DFT results

- ZrMnRh$_{2}$ (P4/mmm): DFT (PBEsol) electronic density of states near the Fermi level (within about 0.4 eV) 0.540 states/eV per atom, maximum local spin moment 3.591 μ_B
- Cu$_{4}$AlInS$_{6}$ (Cm), uniaxial strain ∥ [001]: -2%: HLE17 electronic density of states near the Fermi level (within about 0.4 eV) 0.558 states/eV per atom
- Sn3Si5C8 (P3m1), at 0.5 GPa: r2SCAN+rVV10 electronic density of states near the Fermi level (within about 0.4 eV) 0.171 states/eV per atom
- Hf$_{4}$AlC$_{3}$ (P6$_{3}$/mmc), same cell size and shape as Hf$_{4}$InC$_{3}$: hybrid DFT (HSE06) electronic density of states near the Fermi level (within about 0.4 eV) 0.181 states/eV per atom
- AuZn5 (P21/m), -0.75% biaxial strain in the (010) plane: DFT (LDA) electronic density of states near the Fermi level (within about 0.4 eV) 0.256 states/eV per atom
- Ti$_{8}$Al$_{4}$CN$_{3}$ (P$\bar{3}$m1), uniaxial strain ∥ [1$\bar{1}$00]: -1%: optB86b-vdW electronic density of states near the Fermi level (within about 0.4 eV) 0.444 states/eV per atom
- CrV$_{2}$WN$_{4}$ (P$\bar{6}$m2), P$\bar{6}$m2 configuration, 9% heteroatomic pairs: DFT (r2SCAN) electronic density of states near the Fermi level (within about 0.4 eV) 0.512 states/eV per atom, total energy with respect to the P$\bar{6}$m2 configuration with 18% unlike-atom pairs 9.770 meV atom⁻¹
- CoPdO$_{3}$ (R$\bar{3}$): DFT (PBEsol) electronic density of states near the Fermi level (within about 0.4 eV) 0.648 states/eV per atom
- V$_{2}$Ti$_{2}$O$_{7}$ (Fd$\bar{3}$m), same cell size and shape as Al$_{2}$Ti$_{2}$O$_{7}$: BLYP electronic density of states near the Fermi level (within about 0.4 eV) 0.255 states/eV per atom, spin polarisation of the electronic states near the Fermi level 87.02 %, maximum local spin moment 1.893 μ_B
- Cu$_{2}$Mn$_{2}$TeO$_{6}$ (C2/m): DFT (r2SCAN) (remark: not the ground state) electronic density of states near the Fermi level (within about 0.4 eV) 0.149 states/eV per atom, spin polarisation of the electronic states near the Fermi level 77.02 %
- TaCo$_{6}$Ti$_{5}$ (Cmmm), at p = 20 GPa: DFT (LDA) electronic density of states near the Fermi level (within about 0.4 eV) 1.093 states/eV per atom, maximum local spin moment 0.000 μ_B
- TaNb$_{2}$Cu$_{2}$Al$_{7}$ (Cm): vdW-DF3-opt1 electronic density of states near the Fermi level (within about 0.4 eV) 0.543 states/eV per atom